| Compound | System | Functional | Remark | Result |
|---|---|---|---|---|
| amorphous In-Ga oxide (In:Ga = 1:2) | In atom (neighbours O at 2.10, 2.11, 2.12, 2.18 and 2.29 Å; nearest metal Ga at 3.22 Å; 3.1 Å from the defect) at an O vacancy (charge +1; the missing O was bonded to 1 In and 2 Ga; nearest metals In at 2.1 Å, Ga at 2.3 Å, Ga at 2.4 Å, In at 3.1 Å and Ga at 3.5 Å) | DFT-r2SCAN | not checked against measurements; a learned potential made the glass; this method's Ga and In couplings were 30 to 70% too small in two measured radicals; the isotropic part lacks core polarization; this form is never the stable one in HSE06 | isotropic ¹¹⁵In hyperfine coupling 149 MHz; principal ¹¹⁵In hyperfine value (smallest in size) 145 MHz; principal ¹¹⁵In hyperfine value (middle in size) 146 MHz; principal ¹¹⁵In hyperfine value (largest in size) 155 MHz |
| AlMe2Cl adsorbed on α-quartz SiO2(0001) with 9.7 geminal silanols per nm² | adsorbed as the whole molecule, 0.70 per square nanometre | r²SCAN+rVV10 | this method missed its lab check | adsorption energy (against half a free [AlMe2Cl]2 molecule) -0.62 eV |
| the gas-phase reaction MnCp(C2H4)(CO)2 → MnCp(CO)2 + C2H4 | - | PBE0-D3(BJ) | this method missed its lab check; a ground state's spin is unsure | bond dissociation enthalpy at 298 K 118.4 kJ/mol; reaction entropy at 298 K and 1 bar 196 J/(mol K) |
| initially clean amorphous Al2O3 after adsorption of 0.9 HCl/nm² | periodic surface cell, 1.11 nm² in area | r²SCAN+rVV10 | a rebuilt layer, which a real surface needn't reach; one patch of a glass that a learned potential made | shift of the vacuum level from the unmodified surface (against the potential deep in the slab) 0.29 eV |